Within DD-r2SCAN, a N_O center in monoclinic HfO2 (O site type: 3 × Hf at mean 2.08 Å, spin polarization 1 μB at q = +4 and 0 μB at q = +3, metastable minimum used for q = +4) (remark: it has rearranged away from the named sites; one charge is never the lowest (negative U); such values missed their lab check) is found to have an emission linewidth at 0 K for electron capture by the +4 charge state of 0.59 eV.